formula; symmetry; system; theory; ε_trans along [100] at ε_axial = +1% [%]; ε_trans along [100] at ε_axial = +2.5% [%]; ε_trans along [100] at ε_axial = +5% [%]; ε_trans along [100] at ε_axial = +7.5% [%]; ε_trans along [100] at ε_axial = +10% [%]; ε_trans along [100] at ε_axial = +12.5% [%]
PdSi; Pnma; MnP-type structure, axes b < a < c, in tension along [001], other stresses relaxed; DFT-r2SCAN; 0.0; -0.1; 0.4; 0.0; -0.4; -0.9